First-principles data

| Crystal | Symmetry | Case | Functional | WF [eV] | observed |
|---|---|---|---|---|---|
| hexagonal Ti$_{2}$SnN | P6$_{3}$/mmc | (11-20) surface plane, t$_{film}$ = 6.3 Å | PBEsol | 3.81 | - |
| tetragonal LaNiCuSi$_{2}$ | I-4m2 | (100) surface plane, t$_{film}$ = 6.1 Å | PBEsol | 3.90 | - |
| tetragonal ScZrTiAl | P4/nmm | (100) surface plane, t$_{film}$ = 6.2 Å | HSE06 | 3.56 | - |
| orthorhombic HfPtSi$_{2}$ | Pmn2$_{1}$ | (010) surface plane, t$_{film}$ = 5.7 Å | LDA | 4.73 | - |
| Fe3Pt2Pd | - | (101) film, about 10 Å thick ({301} on the underlying tetragonal axes), with Ag for the outermost Pt | v2-sregTM | 4.39 | - |
| orthorhombic TiWB$_{2}$ | Amm2 | (110) surface plane, t$_{film}$ = 4.4 Å | WC | 4.41 | - |
| NiAs-type NbS | P6$_{3}$/mmc | (11-20) surface plane, t$_{film}$ = 4.9 Å | r2SCAN | 3.60 | - |
| rhombohedral Ti$_{2}$Mo$_{3}$ | R-3m | (11-20) surface plane, t$_{film}$ = 11.0 Å | r2SCAN+SOC | 4.64 | - |
| orthorhombic Zr$_{2}$CoSi | Pmc2$_{1}$ | (010) surface plane, t$_{film}$ = 15.9 Å | r2SCAN | 3.74 | - |
| tetragonal Mg$_{2}$Rh$_{2}$Al | P4/mbm | (100) surface plane, t$_{film}$ = 12.6 Å | LDA | 3.95 | - |
| V$_{5}$GaAl$_{2}$ | - | (100) surface slab, ~9 Å thick ({110} of the parent tetragonal lattice) | HSE06 | 4.55 | - |
| orthorhombic NbRh | Pmma | (110) surface plane, t$_{film}$ = 6.5 Å | r2SCAN+rVV10 | 4.00 | - |
| Cr8Rh | I4/mmm | (101) surface, 10.8 Å film | LDA | 4.33 | - |
| hcp Ru | P63/mmc | (10-11) surface, 10.2 Å film | PBEsol | 5.07 | Ru (P63/mmc): work function 4.5 eV |
| AuCu$_{2}$Zn | - | (110) surface slab, ~9 Å thick ({101} of the parent tetragonal lattice) | HSEsol | 4.92 | - |
| FeCo8Ni3 | P-31m | (10-10) surface, 7.4 Å film | optB88-vdW | 4.13 | - |
| orthorhombic Ca$_{2}$Pd$_{3}$ | Cmce | (110) surface plane, t$_{film}$ = 4.7 Å | r2SCAN+rVV10 | 3.66 | - |
| CuNb2Se6 | C2/m | sheet, 2 layers | r2SCAN+D3(BJ)-ATM | 5.21 | - |
| tetragonal Ti$_{4}$CuGa$_{5}$ | P4/m | (110) surface plane, t$_{film}$ = 8.8 Å | r2SCAN | 3.56 | - |
| Ca$_{4}$Sb$_{2}$N | - | (100) surface slab, ~10 Å thick, indexed on the ordered crystal's axes | r2SCAN | 4.09 | - |
| monoclinic YCuSi$_{3}$ | P2/m | (110) surface plane, t$_{film}$ = 8.4 Å | r2SCAN | 3.98 | - |
| ordered SrMg$_{0.5}$Zn$_{0.5}$ | - | (110) surface slab, thickness of about 8 Å, with substitution of the outermost Mg by In | PBEsol | 3.01 | - |
| tetragonal Y$_{2}$ZnAl | P4/mmm | (110) surface plane, t$_{film}$ = 7.5 Å | HSE06 | 3.68 | - |
| ordered Ba$_{0.5}$Sr$_{0.5}$ | - | (10-10) surface slab, thickness of about 11 Å, with substitution of the outermost Ba by Cs | HSEsol | 2.19 | - |